Simulation summary

O vacancy near the interface of amorphous Al2O3 on single-layer WSe2, d = 4.1 Å from interface 1 into a-Al2O3, local coordination 4 × Al | HSE06+D3(BJ) (remark: one site in one model; one charge is only metastable; the glass itself may hold the carrier; includes a wider rearrangement of the stack; not converged with the cell's size; an unsure charge correction; a lower structure may be missing; this method missed its lab check) | transition level above valence band of monolayer WSe2 (+2/+1): 2.67 eV | transition level below conduction band of monolayer WSe2 (+2/+1): -0.92 eV | transition level above valence band of amorphous Al2O3 (+2/+1): 5.01 eV | transition level below conduction band of amorphous Al2O3 (+2/+1): 0.43 eV | transition level above valence band of monolayer WSe2 (+2/0): 2.16 eV | transition level below conduction band of monolayer WSe2 (+2/0): -0.41 eV